Cs4AuHCl2 (space group P2/m, monoclinic) was studied in PBEsol, where its shear modulus (Hill average) equals 5.88 GPa, its Young's modulus (Hill average) equals 15.14 GPa, its Poisson's ratio (Hill average) equals 0.287, its longitudinal speed of sound in a polycrystal equals 2.183 km/s and its transverse speed of sound in a polycrystal equals 1.194 km/s. Within MACE-MPA-0 (machine-learned potential), ZnV2N4 (space group Fd-3m) (on the lattice of ZnTa2N4) is found to have a lowest optical phonon at the zone centre (negative if imaginary) of -301.4 cm⁻¹.